DFT results

According to PBEsol+U, hexagonal La<sub>3</sub>CoGaS<sub>7</sub> (space group #173) has a highest spin magnetic moment among all atomic sites of 2.615 μ_B. At the r2SCAN meta-GGA level, a Si<sub>Sn</sub> center (site 5 of 5) in monoclinic Sn<sub>5</sub>Ge<sub>8</sub>C (space group #8) (substitution level 1/15) shows a substitution energy E<sub>sub</sub> of -0.2 eV. At the r2SCAN+rVV10 level, the (0001) surface of rhombohedral Pd<sub>2</sub>Se<sub>3</sub> (space group #167) (10.9 Å slab) shows a density of states within about 0.4 eV of the Fermi energy of 0.478 states/eV per atom. At the DFT (PBEsol) level, a sheet of Hf2PtSe3Te3 (remark: doubtful) shows an electron affinity of 4.4 eV.